Simulation summary

The (100) surface plane of Cd5Se3Te2 (Imm2) (4.5 Å thick) was studied in PET-OMat-S+D3(BJ) (machine-learned potential), where its surface energy per unit area equals 0.35 J m-2.

Within PBE, Mn incorporated on the Si sublattice in Ge3Si (C2/m) (1/12 substitution) is found to have a calculated energy separation between the highest filled and lowest empty states of 0.000 eV.

Within LDA, the (110) surface plane of W-Cu compound WCu (Cmme) (10.2 Å thick) is found to have a ⟨d_NN⟩ of 2.469 Å, a vertical distance between the film's topmost and bottommost nuclei of 8.593 Å and a shortest nearest-neighbor distance of 2.421 Å.

A neutral Al-site vacancy in ScGa2AlO6 (scandium gallium aluminum oxide) (R3) (simulation box of 40 atoms) was studied in PBEsol, where its average nearest-neighbor outward relaxation at the defect site equals 0.226 Å and its max. displacement of host atoms equals 0.351 Å.

InBiGaAlSb4 (I-4) was studied in PET-MAD-S 1.6 (machine-learned potential), where its atomic volume equals 34.1 Å³ per atom.

Within LDA, P incorporated on the S sublattice (next to 3 V) in WVS2Se2 (P3m1) (P doping level: 25%) is found to have an average DOS within approximately ±0.4 eV of the Fermi level of 0.401 states/eV per atom.

A two-dimensional structure of Hf2ZrSe6 (hafnium zirconium selenide) (C2/m) (2 ML) was studied in PBE+D3(BJ), where its cleavage energy equals 0.45 J m-2.

The (100) surface plane of Co2ZrSi2 (cobalt zirconium silicide) (I4/mmm) (3.7 Å thick) was studied in PBEsol, where its average DOS within approximately ±0.2 eV of the Fermi level equals 0.896 states/eV per atom.

The (010) surface plane of SnGe2Te3 (Cm) (4.2 Å thick) was studied in PBEsol, where its conduction band minimum below the vacuum level equals 3.99 eV.

CdGeZn2Sn2O8 (C2/m) was studied in PBEsol (remark: doubtful: the gap is so narrow that the bands may be crossed or inverted), where its calculated E_gap equals 0.07 eV.

Pb6Zn2Se3Te5 (Amm2) was studied in HSE06, where its calculated E_gap equals 0.27 eV.

The (010) surface plane of TiSi (titanium silicide) (Cmmm) (4.1 Å thick) was studied in PBE, where its average DOS within approximately ±0.2 eV of the Fermi level equals 0.495 states/eV per atom.

The (100) surface plane of FeSbAs (Pmn21) (7.6 Å thick) was studied in PBEsol (remark: doubtful), where its work function equals 4.35 eV.

Within LDA, the (100) surface plane of VIrO4 (vanadium iridium oxide) (Cmmm) (9.4 Å thick) is found to have a surface energy per unit area of 1.42 J m-2.

Within optB88-vdW, In3GaTeSe3 (Cm) (remark: doubtful: the gap is so narrow that the bands may be inverted) is found to have an electron band mass of 0.06 m_0.

The (001) surface of rutile WO2 (P42/mnm) (9.3 Å film) was studied in PBEsol, where its ⟨d_NN⟩ equals 1.950 Å, its vertical distance between the film's topmost and bottommost nuclei equals 7.911 Å and its shortest nearest-neighbor distance equals 1.914 Å.